{"compound": "tetragonal Al5 Ni4 Ru1", "space_group": "P4/mmm, tetragonal", "method": "SOGGA", "volume per atom [A^3/atom]": 12.0}
{"compound": "rhombohedral Cd1 F6 Pb1", "space_group": "R-3, rhombohedral", "method": "DFT-PBEsol", "volume per atom [A^3/atom]": 16.3}